Computed values

Task: estimate the PBEsol result for Si: the Si(001) surface with 3 Cl, 1 P and 1 Si added, structure 78543f.
Answer: total energy change from the initial state -1.86 eV

Task: estimate the PBEsol result for HfO2: polar orthorhombic HfO2 with 1 N, 1 Y and 1 H added, and 1 Hf and 1 O removed, in charge state −1, structure 0c189e.
Answer: total energy change from the initial state -0.50 eV